Computed values

With WC, we obtain for Hf2CoNi3Si4 [C222] a density of states within about 0.2 eV of the Fermi energy of 0.559 states/eV per atom, a DOS spin polarization near E_F of 1.71 % and a highest spin moment of any atom of 0.469 Bohr magnetons.
With PBE, we obtain for HfNb4C5 [R-3m] (-1.2% (0001) biaxial strain) a calculated band gap of 0.00 eV.